Tl knocked out of GaAs at −1% strain by VASP (LDA) -> e-beam energy at the onset of atomic displacement 696 keV, energy stored in the Frenkel pair 5.05 eV, barrier to recombination 0.303 eV, Ω_rel (pair) -4.79 Å3
InAs, doped with 10^18.6 cm⁻³ Zn, grown at 800 °C with anion share 0.5 and 10^−2.5 bar of hydrogen, annealed at 375 °C by VASP (PBEsol) -> log10 of the hole concentration in cm⁻³ 18.68, log10 of the compensating charge concentration in cm⁻³ 14.92, solid solubility as log10(atoms/cm³) 20.98, μ − μ_sat -0.818 eV
CaNi₂Ge₂ (space group #139) by r2SCAN meta-GGA -> total magnetic moment per atom 0.00 μB per atom
GaN: the GaN(10−10) surface with 2 O and 1 H added, and 1 N removed, structure 67cbb0 by our DFT code (PBEsol) -> energy relative to the starting structure 0.37 eV
Ca₃H₂CO₄ (space group #5) by r2SCAN meta-GGA -> self-trapping energy E_ST of a hole 0.57 eV, ε_STH − ε_VBM 1.66 eV
YPtBi (space group #216) by r2SCAN+rVV10 -> formation energy from the elements -1.16 eV per atom
SnSe:Na ([Na] = 10^19.5 cm⁻³, growth temperature 500 °C, anion share 1) by HSE (33% exact exchange) defect energies in mass action (remark: in holes, at the solubility limit) -> log10 of the doping limit per cubic centimeter 19.62
AlN: AlN with 1 C and 3 O added, and 1 Al and 2 N removed, in charge state −1, structure 5c9ffa by r2SCAN meta-GGA -> energy relative to the starting structure -7.51 eV
GaSbO4 (space group P-421m) by r2SCAN meta-GGA -> ion-clamped dielectric constant (r²SCAN) 4.27
In₂Re₃Se₆ (space group #15) by HSE06 hybrid DFT -> calculated smallest direct gap 1.54 eV
CaLaSi (space group #194) by r2SCAN meta-GGA -> formation energy from the elements -0.46 eV per atom
TmAuSi (space group P-6m2) by r2SCAN meta-GGA -> formation energy from the elements -0.88 eV per atom
SrLa₂Cu₆ (space group #191) by r2SCAN meta-GGA -> V/N 21.2 Å^3/atom
Pb₇BeI₁₆ (space group #8), ISPIN = 1 by rev-vdW-DF2 -> V/N 41.9 Å^3/atom
SbO(AsO₄) (space group #19) by r2SCAN+rVV10 -> calculated energy band gap 2.91 eV
Au₃I₂Br (space group #67) by r2SCAN+rVV10 -> total magnetic moment per atom 0.00 μB per atom